Compound; System; Functional; Remark; Quadrupole coupling C_Q of ¹⁷O [MHz]; Field-gradient asymmetry η
amorphous InGaZnO4 of low density (5.24 g/cm³); "O atom (neighbours Ga at 1.81 Å (which has 4 O), Ga at 1.86 Å (3 O), In at 2.39 Å (4 O); 3.21 Å from the defect) at an O vacancy holding one H (charge -1; as H on metal; the missing O was bonded to 2 Ga and 1 Zn; nearest metals Ga at 2.0 Å, Ga at 2.2 Å, In at 2.6 Å, Zn at 2.6 Å and Ga at 3.3 Å)"; HSE06 on r2SCAN geometries; "such values missed their lab check; a learned potential made the glass; it may ionize in a larger cell; metals trap two of the electrons, and in HSE06 such forms are almost never as stable as charge +1"; 4.76; 0.47